Formula; Case; Theory; Remark; Result
Si(111) with one F on each top Si atom; etch step (*Si)3Si• + IF5(g) → (*Si)3SiF + IF4(g) (the dangling bond taking F from IF5), 1.15 nm² surface cell; transition-state theory on RPBE//r²SCAN+rVV10; "r2SCAN+rVV10 missed its lab check on barriers; semilocal DFT tends to lower or remove radicals' barriers"; "log10 of the reaction rate per free site (s⁻¹) from the gas at 1 Torr and 25 °C -1.7; log10 of the reaction rate per free site (s⁻¹) from the gas at 1 Torr and 250 °C -0.1; log10 of the reaction rate per free site (s⁻¹) from the gas at 1 Torr and 600 °C 0.9"
OH-covered SiO2 (101) surface (α-cristobalite model) with 4.9 (Si-O)3Si-OH groups per nm²; etch step (*O)3SiF + FNO(g) → (*O)2SiF2 + *ONO (FNO breaking the Si-O back bond), 1.63 nm² surface cell; transition-state theory on HSE06-D3(BJ)//r²SCAN+rVV10; "r2SCAN+rVV10 missed its lab check on barriers; a lower path may exist"; "log10 of the reaction rate per free site (s⁻¹) from the gas at 1 Torr and 25 °C -10.2; log10 of the reaction rate per free site (s⁻¹) from the gas at 1 Torr and 250 °C -5.5; log10 of the reaction rate per free site (s⁻¹) from the gas at 1 Torr and 600 °C -2.8; log10 of the surface reaction rate constant in s⁻¹ at 25 °C, from the adsorbed state -5.6; log10 of the surface reaction rate constant in s⁻¹ at 250 °C, from the adsorbed state 1.6; log10 of the surface reaction rate constant in s⁻¹ at 600 °C, from the adsorbed state 5.4"
2×1-reconstructed Si0.5Ge0.5(100) surface, one H per dimer atom; etch step (*Ge)2(*SiH)GeH + HCl(g) → (*Ge)2(*SiH)GeCl + H2(g) (HCl replacing H), 1.22 nm² surface cell; transition-state theory on HSE06-D3(BJ)//r²SCAN+rVV10; "r2SCAN+rVV10 missed its lab check on barriers; one random arrangement of the alloy"; "log10 of the reaction rate per free site (s⁻¹) from the gas at 1 Torr and 25 °C -13.0; log10 of the reaction rate per free site (s⁻¹) from the gas at 1 Torr and 250 °C -5.9; log10 of the reaction rate per free site (s⁻¹) from the gas at 1 Torr and 600 °C -2.0; log10 of the surface reaction rate constant in s⁻¹ at 25 °C, from the adsorbed state -7.6; log10 of the surface reaction rate constant in s⁻¹ at 250 °C, from the adsorbed state 1.0"